DFT results

formula  space group  theory  result  experiment
trigonal W₂Mg₂K₂O₉  P321, No. 150  r²SCAN+rVV10  bulk elastic modulus 86 GPa  -
hexagonal Al₃Au₂CuSc₃  P6̄2m, No. 189  r2SCAN  bulk elastic modulus 113 GPa  -
rhombohedral Rh₃Te₈  R3̄, No. 148  r2SCAN  magnetization M 0.00 μ_B/atom  -
Cu2Pd5O8  Immm  r2SCAN  highest magnetic moment on any atom 0.71 μ_B; μ_0M_s 0.08 T; magnitude of the spin polarisation of the Fermi-level density of states 40 %; energy of the lowest non-ferromagnetic order relative to the ferromagnetic state 6 meV per magnetic atom  -
CaNbO3  Pnma  r2SCAN  formation enthalpy -3.06 eV/atom  -
orthorhombic Na₄La₂C₅O₁₅  Cmc2₁, No. 36  HSE06  formation enthalpy -2.14 eV/atom  -
tetragonal AuLaSb₂  P4/nmm, No. 129  PBE  magnetization M 0.00 μ_B/atom  -
Ba3Cu5O10  P-1  r2SCAN  mean atomic volume 15.4 Å^3/atom  -
elpasolite YNaRb₂F₆  -  HSE06  calculated bandgap energy 8.70 eV  -
Cs4CuO4  P-421c  r2SCAN  calculated bandgap energy 0.88 eV  -
orthorhombic BeLiF₃  P2₁2₁2₁, No. 19  PBE  calculated bandgap energy 7.56 eV  -
monoclinic Cr₂O₃F  P2₁, No. 4  r²SCAN+U  theoretical density 4.76 g cm⁻³; energy above the convex hull of competing phases 9 meV per atom; D(EF) 0.15 per eV per atom  -
trigonal SnRb₄SbI₃  P3m1, No. 156  r²SCAN with spin-orbit coupling  energy gap from the r2SCAN meta-GGA with spin-orbit interaction 0.23 eV  -
cubic TcNbPbKO₆  F4̄3m, No. 216  r²SCAN+rVV10  mean atomic volume 12.6 Å^3/atom  -
orthorhombic NbTiN₃  Cmcm, No. 63  r2SCAN  magnetization M 0.00 μ_B/atom  -
monoclinic FeCoF₆  P2₁, No. 4  r²SCAN+U  highest magnetic moment on any atom 4.05 μ_B; μ_0M_s 0.00 T; energy of the lowest non-ferromagnetic order relative to the ferromagnetic state -107.1 meV per magnetic atom  -
hexagonal Co₂Fe₃Lu  P6/mmm, No. 191  r2SCAN  highest magnetic moment on any atom 2.80 μ_B; μ_0M_s 1.46 T; magnitude of the spin polarisation of the Fermi-level density of states 40 %; energy of the lowest non-ferromagnetic order relative to the ferromagnetic state 218 meV per magnetic atom  -
tetragonal HgAt  I4/mmm, No. 139  HSE06  calculated smallest direct band-gap energy Eg,dir 1.88 eV  -
RbPb2ClF4  Amm2  HSEsol  calculated bandgap energy 4.02 eV  -
monoclinic BiSrO₃  -  r2SCAN  theoretical density 7.39 g cm⁻³; energy above the convex hull of competing phases -6 meV per atom; E_coh 4.52 eV/atom  -
Tl3NbTe4  I-43m  G₀W₀@r²SCAN  calculated direct–fundamental quasiparticle gap difference (G₀W₀, electron–hole interaction neglected) 0.02 eV  -
Li2NiGa2  R-3m  r2SCAN  formation enthalpy -0.38 eV/atom  -
orthorhombic CoF₃  Pbam, No. 55  r²SCAN+U  formation enthalpy -2.12 eV/atom  CoF3 (R-3c): formation enthalpy = -790.36 kJ/mol (298.15 K, fluorination reaction calorimetry)
orthorhombic Hf₂BiRbO₆  Pmc2₁, No. 26  r2SCAN  theoretical density 8.59 g cm⁻³; energy above the convex hull of competing phases -3 meV per atom; E_coh 6.15 eV/atom  -
monoclinic NiCoW₂Si₂  C2/m, No. 12  r2SCAN  magnetization M 0.08 μ_B/atom  -
monoclinic Ra₃AsI₃  Cc, No. 9  r²SCAN+rVV10  calculated smallest direct band-gap energy Eg,dir 2.02 eV  -
orthorhombic PdCaKSb  Pnma, No. 62  r2SCAN  magnetization M 0.00 μ_B/atom  -
orthorhombic TaThAcO₆  Cmc2₁, No. 36  r2SCAN  mean atomic volume 14.5 Å^3/atom  -
cubic TaYbBa₂O₆  Fm3̄m, No. 225  r2SCAN  theoretical density 8.12 g cm⁻³; energy above the convex hull of competing phases -91 meV per atom; E_coh 6.49 eV/atom  -
rhombohedral Sn₂Rb₂O₃  R3̄m, No. 166  r2SCAN  theoretical density 4.65 g cm⁻³; energy above the convex hull of competing phases -65 meV per atom; E_coh 3.93 eV/atom  -
rhombohedral ZrBr₂  R3m, No. 160  r²SCAN+rVV10  magnetization M 0.00 μ_B/atom  -
Lu2ZnS4  Fd-3m  r2SCAN  calculated smallest direct band-gap energy Eg,dir 1.08 eV  Lu2ZnS4 (olivine type, Pnma): band gap = 3.7 eV